Computed values

compound & symmetry & system & method & QE at 248 nm [%] \\
\hline
vanadium pentoxide (V$_2$O$_5$) & No. 12 & wavelength: 248, thickness: 2000, diameter: 80, bias: 5, gap: HSE06, bands: semilocal & a photodiode's simulation (drift-diffusion, with HSE06's gap and AMSET on r2SCAN's bands) & 100 \\